3C-SiC in F-43m, Co on Si's site, net spin 0 μB at charge +1 and 1 μB at charge 0
functional: DFT-r2SCAN
remark: this method missed its lab check
(+/0) CTL above the VBM: 0.92 eV
donor ionization energy (+/0): 0.81 eV

corundum (Al₂O₃), yttrium–yttrium defect pair (Y_Al–Y_Al), ground-state configuration in each charge state
functional: DFT-HSE06
remark: not checked against measurements
acceptor ionization energy (0/−): 7.88 eV
pressure coefficient of ε(0/-1) − EV: 21 meV/GPa
rate of change with pressure of EC − ET for the (0/-1) level: 30 meV/GPa

monoclinic HfO2 in P21/c, Sr on Hf's site next to interstitial Cu, in its lowest form at each charge
functional: DFT-HSE06
remark: not checked against measurements
acceptor ionization energy (0/−): 2.94 eV
pressure coefficient of ε(0/-1) − EV: -18 meV/GPa
rate of change with pressure of EC − ET for the (0/-1) level: 18 meV/GPa